Computed values

Calculations on Sn2SeTe (P4/mmm) with PET-MAD-S 1.6 (machine-learned potential) yield an atomic volume of 30.1 A^3/atom.

Calculations on TiTaC2 (Pmmn) with r2SCAN+SOC yield an atomic volume of 10.6 A^3/atom.

With r²SCAN, we obtain for TiTaRu2 (P4/mmm) an average band velocity magnitude at EF of 3.278 10⁵ m/s.

Calculations on W3MoO12 (Pmm2) (+0.75% biaxial strain in the (100) plane) with GGA-PBEsol yield an energy relative to the unstrained structure of 0.980 meV/atom and a mean in-plane normal stress in the tension-positive convention of 1.735 GPa.

With CHGNet 0.3.0 (machine-learned potential), we obtain for MnVAsP (P3m1) (at 3 GPa) an atomic volume of 13.3 A^3/atom.

Calculations on cubic SrNbO3 (-1.5% uniaxial strain along [110], other dimensions held) with GGA-PBE yield a nearest-neighbor distance averaged over all atoms of 2.182 angstrom, a smallest first-neighbour distance of strontium of 2.830 angstrom and a maximum first-shell bond length around strontium of 2.873 angstrom.

Calculations on Pb4Se3Te (R-3m) with GGA-PBE yield an atomic volume of 31.2 A^3/atom.

With GGA-PBEsol, we obtain for TiRuIrAl (P4mm) (at 9 GPa) a lattice constant a of 3.002 angstrom, a length of lattice vector c of 5.925 angstrom, a density ρ of 11.45 g/cm^3, a nearest-neighbor distance averaged over all atoms of 2.570 angstrom, a smallest first-neighbour distance of iridium of 2.594 angstrom and a maximum first-shell bond length around iridium of 3.002 angstrom.

Calculations on Ta2MoLi (Fm-3m) (on the lattice of Ta2MoZn) with GGA-PBE (remark: without LO-TO splitting) yield a highest phonon wavenumber at q = 0 (without LO–TO splitting) of 446 1/cm.

With GGA-PBEsol, we obtain for NbWMoSi6 (Fmm2) an E_form of -0.54 eV/atom.

With PET-MAD-S 1.6 (machine-learned potential), we obtain for ScGaAl4N6 (Cm) an atomic volume of 11.2 A^3/atom.

With GGA-PBE, we obtain for scheelite-type NaReO4 an atomic volume of 14.9 A^3/atom.

Calculations on IrPtGeSi (Pm) (-1% biaxial strain in the (010) plane) with PET-OMat-S (machine-learned potential) yield an energy relative to the unstrained structure of 1.966 meV/atom and a mean in-plane normal stress in the tension-positive convention of -2.091 GPa.

Calculations on GaAlBi2 (P-4m2) with WC yield an atomic volume of 31.9 A^3/atom.

With GGA-PBE, we obtain for Al5BN3P3 (Cm) (at 6 GPa) a density of states within about 0.4 eV of the Fermi energy of 0.083 states/eV per atom.

With GGA-PBE, we obtain for Sn4S2SeTe (Pmm2) (remark: doubtful: the gap is so narrow that the bands may be inverted) a hole eff. mass (directional harmonic avg.) of 0.130 m_e.

With GFN1-xTB (tight binding), we obtain for Ga4InN5 (R-3m) (+1% biaxial strain in the (0001) plane) an energy relative to the unstrained structure of 1.608 meV/atom and a mean in-plane normal stress in the tension-positive convention of 2.170 GPa.

Calculations on Ca3NCl3 (Pm-3m) (at 2 GPa) with PBE+D3(BJ) yield an atomic volume of 21.0 A^3/atom.

Calculations on ZrSeTe (P63mc) with rVV10 yield an elastic stiffness coefficient c44 of 5.19 GPa and a VRH Poisson's ratio of 0.320.

With PET-OMat-S (machine-learned potential), we obtain for InB3N4 (R3m) (at 3 GPa) an atomic volume of 7.9 A^3/atom.

Calculations on CoSb6Te2 (P-62m) with PET-OMat-S (machine-learned potential) yield a lowest optical-branch frequency at the BZ center (negative for an imaginary mode) of -76.82 1/cm.

With GGA-PBE, we obtain for VHfCN (P4/mmm) (+1% biaxial strain in the (001) plane) a lattice strain perpendicular to the (001) planes of -0.311 %.

Calculations on YScIn2N4 (Pm) (+3% biaxial strain in the (001) plane) with PET-OMAD-S (machine-learned potential) yield an atomic volume of 13.2 A^3/atom.

When unstrained Al2O3 (phase not stated) is measured, the band gap is 8.8 eV (direct). With HSE06@PBE, we obtain for Al2O3 (R3m) (+1.5% uniaxial strain along [11-20]) a calculated band-gap energy of 5.69 eV.